DFT results

Calculations on a sheet of VReSe2S2 with DFT (PBE) (remark: doubtful) yield an electron affinity of 4.28 eV.
With DFT (PBEsol), we obtain for a freestanding sheet of MoWS4 (+2% uniaxial strain along the shortest lattice vector, other dimensions fixed) an electron affinity of 4.16 eV.